interstitial Cu in amorphous Al₃O₃N, εF = Eg/2, referenced to the VBM | PBEsol on r2SCAN geometries (remark: not checked against measurements; a learned potential made the glass) | charge state with the lowest formation energy 1 e
interstitial Cu in amorphous GeSe, εF = Eg/2, referenced to the VBM | HSE06 on r2SCAN geometries (remark: not checked against measurements; a learned potential made the glass; no lower charge was tried) | charge state with the lowest formation energy 1 e
an extra Li atom in amorphous SiO2 of ordinary density, built by bond switching, Fermi level at mid-gap | HSE06 on r2SCAN geometries (remark: not checked against measurements; the glass is a bond-switching model) | charge state with the lowest formation energy 1 e
silicon (Si) (space group Fd-3m), La_i at the 30° Shockley partial, Burgers vector 1/6⟨112⟩, line along ⟨110⟩, glide plane (111), core structure: glide set, with its core atoms paired along the line, one defect per 15.4 Å of line | HSE06 on r2SCAN geometries (remark: not checked against measurements) | most stable charge state at the dislocation core with the Fermi level at mid-gap 1 e | thermodynamically stable defect charge state in bulk, midgap Fermi level 1 e | charge transition level ε(+3/+2) at the dislocation core, relative to the bulk VBM 0.34 eV | charge transition level ε(+2/+1) at the dislocation core, relative to the bulk VBM 0.42 eV | charge transition level ε(+3/+1) in the bulk, relative to the VBM 0.13 eV | charge transition level ε(+1/0) in the bulk, relative to the VBM 0.67 eV
gallium(III) nitride (GaN) (space group P6₃mc), silicon on the gallium sublattice at a threading screw dislocation with b = [0001], pure screw, b = [0001] along its own line, minimum-energy core found, single defect in a cell 10.4 Å long along the line | HSE06 on r2SCAN geometries (remark: not checked against measurements) | most stable charge state at the dislocation core with the Fermi level at mid-gap 1 e | thermodynamically stable defect charge state in bulk, midgap Fermi level 1 e | charge transition level ε(+1/-1) at the dislocation core, relative to the bulk VBM 2.64 eV
interstitial Y in amorphous InGaZnO₄, εF = Eg/2, referenced to the VBM | PBEsol on r2SCAN geometries (remark: not checked against measurements; a learned potential made the glass) | charge state with the lowest formation energy 3 e
interstitial Mg in p-OSG (SiCOH), CH3/Si = 2/3, εF = Eg/2, referenced to the VBM | r2SCAN+rVV10 on r2SCAN geometries (remark: not checked against measurements; the glass is a bond-switching model) | charge state with the lowest formation energy 2 e
an extra Zn atom in organosilicate glass (SiCOH) with one methyl group to each Si, Fermi level at mid-gap | HSE06 on r2SCAN geometries (remark: not checked against measurements; the glass is a bond-switching model; no lower charge was tried) | charge state with the lowest formation energy 0.00 e
extra Al atom in amorphous SiOₓ with x = 1.5, εF = Eg/2, referenced to the VBM | HSE06 on r2SCAN geometries (remark: not checked against measurements; the glass is a bond-switching model; no lower charge was tried) | charge state with the lowest formation energy 0.00 e
interstitial Cu in amorphous La₂Hf₂O₇, εF = Eg/2, referenced to the VBM | DD-PBE0 on r2SCAN geometries (remark: not checked against measurements; a learned potential made the glass) | charge state with the lowest formation energy 1 e
germanium (Ge) (space group Fd-3m), substitutional Al on the Ge site at the 30° Shockley partial dislocation, Burgers vector 1/6⟨112⟩, line along ⟨110⟩, glide plane (111), core structure: glide set, with its core atoms paired along the line, one defect per 16.1 Å of line | HSE06 on r2SCAN geometries (remark: not checked against measurements; an electronic state is unsure) | most stable charge state at the dislocation core with the Fermi level at mid-gap -1 e | thermodynamically stable defect charge state in bulk, midgap Fermi level -1 e
interstitial Bi in amorphous SiO₂, εF = Eg/2, referenced to the VBM | DD-PBE0 on r2SCAN geometries (remark: not checked against measurements; a learned potential made the glass) | charge state with the lowest formation energy 1 e
extra Rh atom in organosilicate low-k glass (SiCOH) with one methyl group bonded to each Si, εF = Eg/2, referenced to the VBM | HSE06 on r2SCAN geometries (remark: not checked against measurements; the glass is a bond-switching model) | charge state with the lowest formation energy 0.00 e
added Zn atom in organosilicate glass (SiCOH), methyl-to-silicon ratio 2:3, εF = Eg/2, referenced to the VBM | r2SCAN (remark: not checked against measurements; the glass is a bond-switching model; no lower charge was tried) | charge state with the lowest formation energy 0.00 e
an extra In atom in hydrogenated amorphous silicon, with 10% H, Fermi level at mid-gap | r2SCAN (remark: not checked against measurements; a learned potential made the glass; the cell was lower at charge 0, which isn't counted) | charge state with the lowest formation energy 1 e
one extra Pb atom in 7% F fluorosilicate glass (SiOF), εF = Eg/2, referenced to the VBM | DD-PBE0 on r2SCAN geometries (remark: not checked against measurements; the glass is a bond-switching model) | charge state with the lowest formation energy 1 e